[PBEsol at r2SCAN's lattice] wurtzite GaN [#186], Sn–B complex (Sn_Ga–B_Ga), charge +1, C1 symmetry: average B–N bond length over 3 bonds to the defect B = 1.648 Å